- SnF4(001) surface, top Sn atom (originally bonded to 6 F) carrying 3 CH3COO (the surface has 3 F fewer), 1.65 nm² cell: r2SCAN+rVV10 q_Bader(Sn) 2.71 e, total Bader charge of the ligands -1.69 e, outward atomic displacement of Sn 1.87 Å, shortest Sn–surface bond length 2.14 Å, number of remaining Sn–surface bonds 2